Within TASK, interstitial carbon near the interface of nitridated SiO2 on 4H-polytype SiC(11-20) (0.1 Å from interface 2 inside amorphous SiO2, coordinated by 1 H + 1 N + 1 Si in the +2 charge state and by 1 O + 2 Si in the -2 state) (remark: one site in one model; the defect moves or rebonds away from this site; the same calculation in HSE06 missed its lab check) is found to have an effective correlation energy U_eff at charge state +1 of -0.09 eV.

Within DD-r²SCAN, an indium interstitial (In(i)) in InP (ground-state configuration in each charge state) is found to have an isotropic elastic dipole in charge state +3 with the Fermi level at the VBM (positive for lattice expansion) of 14.8 eV.

interstitial Pd in amorphous Ti42Si8N50 (largest-void insertion with ionic relaxation, mean of the per-site values) was studied in PBEsol on r²SCAN geometries (remark: not checked against measurements; a learned potential made the glass; an estimate, as the glass settled further at some sites; the glass settled further at some sites), where its solution energy relative to bulk Pd equals -0.24 eV.

Within rev-vdW-DF2, MoO2(acac)2 adsorbed on Mo(110) precovered with 4.6 NH per nm² (1.75 nm² cell, acac: acetylacetonate) is found to have a shortest bond from adsorbate Mo to surface Mo of 2.58 Å, a d(C_ads–Mo_surf), shortest of 2.27 Å, a d(O_ads–Mo_surf), shortest of 2.04 Å, a maximum C–C bond distance in the adsorbate of 1.53 Å, a longest Mo–O bond in the adsorbed species of 2.15 Å and a longest C–O bond in the adsorbed species of 1.44 Å.